bcc Fe(001) surface, 7.0 Å slab by DFT (PBEsol) => avg. NN distance rNN 2.402 Å, vertical distance between the film's topmost and bottommost nuclei 5.558 Å, minimum atomic pair distance r_min 2.396 Å
Co2ZrSi2(100) surface (I4/mmm), 5.6 Å slab by DFT (PBEsol) => E_surf 2.86 J/m2
ZrBr4 (P2/c) by HSE06@PBE => calculated bandgap energy 4.12 eV
Sn2SSe (Amm2) by rev-vdW-DF2 => calculated bandgap energy 0.42 eV
LaMnSi2(001) surface (Cmcm), 6.0 Å slab by r²SCAN+rVV10 (remark: doubtful: it includes the strain energy of another functional's geometry) => E_surf 1.47 J/m2
PtPd3Ni2Si3(010) surface (Amm2), 21.1 Å slab by DFT (r2SCAN) => electron work function 4.69 eV
ferroelectric LiTaO3(11-20) surface (R3c), 5.1 Å slab by DFT-LDA => E_surf 1.37 J/m2
Ta2PdS6 (C2/m) by PBE+D3(BJ) (remark: doubtful: the k-mesh, or the interpolation on it, may be too coarse) => DOS near EF (about ±0.2 eV) 0.137 states/eV per atom
wurtzite ZnSe(10-10) surface, 13.8 Å slab by DFT-LDA => electron affinity 4.06 eV [measured: ZnSe (F-43m): electron affinity 4.09 eV (approximate value)]
HfTaNbC3(010) surface (Imm2), 4.5 Å slab by DFT (PBE) => DOS near EF (about ±0.2 eV) 0.378 states/eV per atom
TiTaSi4 (Amm2), neutral Si vacancy (VSi) (site 2 of 4), 30-atom cell, chemical potentials of the pure elements by DFT (PBEsol) => formation energy E_f -0.22 eV
WGeSi (Cm), (010) surface, 9.2 Å film by DFT-LDA (remark: doubtful: it includes the strain energy of another functional's geometry) => E_surf 2.28 J/m2
HfZrS4 (C2/m), atomically thin sheet, 3-layer stack by r²SCAN+D3(BJ) => ionization potential (IP) 6.72 eV
GaSe, atomically thin sheet by HSE06@PBE => ionization potential (IP) 6.29 eV
MoSiC2 (R3m), (11-20) surface, 9.3 Å film by RPBE => electron work function 4.43 eV
HfTiN2 (P-3m1), (10-10) surface, 10.5 Å film by DFT (r2SCAN) => DOS near EF (about ±0.2 eV) 0.396 states/eV per atom
HfTiSe2Te2 (P3m1), neutral Te-on-Se antisite (next to 3 Ti), 24-atom cell, from the pure elements by PET-OMat-S (machine-learned potential) (remark: doubtful: it includes the strain energy of another functional's geometry) => formation energy E_f 0.66 eV
PtS2, neutral S-on-Pt antisite defect (SPt) in a sheet, 36-atom supercell at +2% equibiaxial in-plane strain, sulfur-rich environment by SevenNet-0 (machine-learned potential) => formation energy E_f 1.55 eV
Ge5SiN8 (I-4), neutral N vacancy (VN) (next to 3 Ge), 28-atom host supercell by DFT (PBEsol) (remark: doubtful: the moment doesn't fit the electron count, so bands are partly filled on this k-mesh) => net spin magnetic moment per cell 0.863 μ_B, maximum site-projected spin moment 0.072 μ_B
TaSi4C5 (P3m1), As at the C position (AsC) (site 5 of 5), 1/20 substitution by GFN1-xTB (tight binding) => DOS near EF (about ±0.4 eV) 0.233 states/eV per atom
Ni2InSb(100) surface (Pmn21), 3.8 Å slab by DFT (PBE) (remark: doubtful: it includes the strain energy of another functional's geometry) => E_surf 0.79 J/m2
LaBi2FeO6 (R3) by WC => maximum site-projected spin moment 3.951 μ_B
PbO (Pmn21), atomically thin sheet, 1L by rev-vdW-DF2 => avg. NN distance rNN 2.242 Å, vertical height h between the lowest and highest atoms 2.788 Å, a-axis lattice constant 3.520 Å
ZrTiSiGe (P21/m) by DFT (PBEsol) => enthalpy of formation -0.84 eV atom⁻¹